Calculated properties

Compound	Space group	Method	Result
RuCaO4	P-1	r²SCAN	formation energy -1.81 eV/atom
Sn3Sr2O8	P6_3mc	r²SCAN	shear modulus 30 GPa; Young's modulus 82 GPa
InNbHf2	P4/mmm	PBEsol+DMFT at 600 K with a fixed double counting, paramagnetic	paramagnet's gap by DMFT 0.0 eV; mass enhancement by DMFT 1.05; electronic heat capacity coefficient γ by DMFT, per formula unit 8.7 mJ/(mol K²); largest instantaneous local moment along one axis by DMFT 1.72 μB; paramagnet's largest lasting local moment along one axis by DMFT 0.15 μB
PbErH	P4/nmm	r²SCAN+rVV10	volume 18.7 Å³/atom